DFT results

Task: estimate the DFT (r2SCAN) result for a vanadium disilicide/silicon (111) Schottky contact, with Ge segregation.
Answer: interface energy per unit area 1.91 J/m2

Task: estimate the DFT (r2SCAN) result for NbO on InGaAs2(110).
Answer: interface energy per unit area -0.72 J/m2